First-principles data

In6Y11Ge4 (space group I4/mmm, No. 139) by DFT-r2SCAN => formation energy from the elements -0.8 eV atom⁻¹
PaNaSe2 (space group R-3m, No. 166) by r2SCAN+rVV10 => formation energy from the elements -1.5 eV atom⁻¹
CdCeKBr6 (space group P-31c, No. 163) by r2SCAN+U => formation energy from the elements -1.8 eV atom⁻¹
SnBaTl2Te4 (space group I-42m, No. 121) by r2SCAN+rVV10 => formation energy from the elements -0.8 eV atom⁻¹
NiCo3 (space group C2/m, No. 12) by DFT-r2SCAN => formation energy from the elements 0.0 eV atom⁻¹
YbLa2Se4 (space group I-42d, No. 122) by r2SCAN+rVV10 => formation energy from the elements -2.3 eV atom⁻¹
AgLaSe2 (space group R-3m, No. 166) by r2SCAN+rVV10 => formation energy from the elements -1.4 eV atom⁻¹
Ga2Li2Se3S (space group C2, No. 5) by DFT-r2SCAN => formation energy from the elements -1.1 eV atom⁻¹
PuZnRa2O6 (space group Immm, No. 71) by r2SCAN+U => formation energy from the elements -2.7 eV atom⁻¹
TbPr2Na3Te6 (space group C2/m, No. 12) by r2SCAN+rVV10 => formation energy from the elements -1.6 eV atom⁻¹
V2TaGe6 (space group C222, No. 21) by DFT-r2SCAN => formation energy from the elements -0.1 eV atom⁻¹
WTa2 (space group Cmcm, No. 63) by DFT-r2SCAN => formation energy from the elements -0.1 eV atom⁻¹
AuZr4As (space group P4/mcc, No. 124) by DFT-r2SCAN => formation energy from the elements -0.7 eV atom⁻¹
In2HgCsBr8 (space group R-3, No. 148) by r2SCAN+rVV10 => formation energy from the elements -1.0 eV atom⁻¹
Sc2Y (space group Cm, No. 8) by DFT-r2SCAN => formation energy from the elements 0.0 eV atom⁻¹
SrCaPdCu (space group Amm2) by DFT-r2SCAN => formation energy from the elements -0.4 eV atom⁻¹